DFT results

As measured, O2 Sr1 (I4/mmm) has a formation enthalpy of -153.6 kcal/mol (298 K). We ran SCAN on O2 Sr1 (space group I4/mmm) and found that its ΔE$_{f}$ is -2.11 eV/atom. As measured, GeTe (R3m) has a formation enthalpy of -32.64 kJ/mol (298 K). We ran DFT-PBEsol on alpha-GeTe and found that its ΔE$_{f}$ is -0.10 eV/atom.